Calculated properties

compound; symmetry; method; result
TbPdSn; Pnma; DFT-r2SCAN; states at Fermi level with spin-orbit coupling 0.45 per eV per atom
rhombohedral Sc₃Ni₈Pt; R3m; DFT-r2SCAN; "states at Fermi level with spin-orbit coupling 0.69 per eV per atom; cohesive energy with spin-orbit coupling 4.96 eV/atom"
tetragonal Ti₂Ni₂Sn; P4₂/mnm; DFT-r2SCAN; states at Fermi level with spin-orbit coupling 0.46 per eV per atom
tetragonal LiCa₂Pt₄Ge₃; P4̄m2; DFT-r2SCAN; states at Fermi level with spin-orbit coupling 0.53 per eV per atom
WMo14Al; P4/mmm; DFT-r2SCAN; states at Fermi level with spin-orbit coupling 0.49 per eV per atom
ScAu6Zn5; Cmmm; DFT-r2SCAN; states at Fermi level with spin-orbit coupling 0.30 per eV per atom
tetragonal Y₃Bi₂As; I4/mmm; r2SCAN+rVV10; states at Fermi level with spin-orbit coupling 0.13 per eV per atom
hexagonal HfRhSn; P6̄2m; DFT-r2SCAN; states at Fermi level with spin-orbit coupling 0.25 per eV per atom
tetragonal Nb₃Mo₂Au; P4/mmm; DFT-r2SCAN; states at Fermi level with spin-orbit coupling 0.95 per eV per atom
hexagonal LaAuZn; P6₃/mmc; DFT-r2SCAN; states at Fermi level with spin-orbit coupling 0.57 per eV per atom
rhombohedral Ca₃Ni₈Pt; R3̄m; DFT-r2SCAN; "states at Fermi level with spin-orbit coupling 0.67 per eV per atom; cohesive energy with spin-orbit coupling 4.24 eV/atom"
monoclinic CuMnTe₄; P2/m; r2SCAN+rVV10; states at Fermi level with spin-orbit coupling 0.45 per eV per atom
tetragonal La₄Rh₃Bi₈; P4̄m2; r2SCAN+rVV10; states at Fermi level with spin-orbit coupling 0.69 per eV per atom
Fe3Ni12Pt; P4/mmm; DFT-r2SCAN; "states at Fermi level with spin-orbit coupling 0.76 per eV per atom; cohesive energy with spin-orbit coupling 4.72 eV/atom"
monoclinic Ba₂Pd₆PtP; C2/m; DFT-r2SCAN; states at Fermi level with spin-orbit coupling 0.43 per eV per atom
tetragonal Sr₂Ir₄Ga₃Sn; P4̄m2; DFT-r2SCAN; states at Fermi level with spin-orbit coupling 0.42 per eV per atom
trigonal La₂Au₇Al₁₂; P3̄; DFT-r2SCAN; states at Fermi level with spin-orbit coupling 0.32 per eV per atom
W4Cr3; P6/mmm; DFT-r2SCAN; "states at Fermi level with spin-orbit coupling 0.65 per eV per atom; cohesive energy with spin-orbit coupling 5.63 eV/atom"
tetragonal ThBC; P4₁22; DFT-r2SCAN; states at Fermi level with spin-orbit coupling 0.32 per eV per atom
tetragonal PdPt₉Al₂; P4/mmm; DFT-r2SCAN; states at Fermi level with spin-orbit coupling 0.82 per eV per atom
V2RuIr; Amm2; DFT-r2SCAN; "states at Fermi level with spin-orbit coupling 0.59 per eV per atom; cohesive energy with spin-orbit coupling 5.89 eV/atom"
CuCo5Te8; F-43m; DFT-r2SCAN; states at Fermi level with spin-orbit coupling 0.27 per eV per atom
orthorhombic Ba₂Au₆AlGe; Immm; DFT-r2SCAN; states at Fermi level with spin-orbit coupling 0.31 per eV per atom
Hf2Fe9Al8; R-3m; DFT-r2SCAN; "states at Fermi level with spin-orbit coupling 0.36 per eV per atom; cohesive energy with spin-orbit coupling 4.65 eV/atom"
monoclinic Ba₆Au₃Br₂; C2/m; DFT-r2SCAN; states at Fermi level with spin-orbit coupling 0.58 per eV per atom
orthorhombic TlCuZrTeS₂; Cmcm; r2SCAN+rVV10; states at Fermi level with spin-orbit coupling 0.09 per eV per atom
tetragonal Sr₂Pt₄AuSb₃; P4̄m2; DFT-r2SCAN; states at Fermi level with spin-orbit coupling 0.39 per eV per atom
orthorhombic CaPd₅Bi₂; Immm; DFT-r2SCAN; states at Fermi level with spin-orbit coupling 0.50 per eV per atom
YAcCo4B4; P4/mmm; DFT-r2SCAN; states at Fermi level with spin-orbit coupling 0.39 per eV per atom
Pd4AuHgAs; P4/mmm; DFT-r2SCAN; states at Fermi level with spin-orbit coupling 0.20 per eV per atom
orthorhombic Ti₆C₄Bi; Cmcm; DFT-r2SCAN; states at Fermi level with spin-orbit coupling 0.31 per eV per atom
orthorhombic La₃Ir₂Ge₇; Cmmm; DFT-r2SCAN; states at Fermi level with spin-orbit coupling 0.51 per eV per atom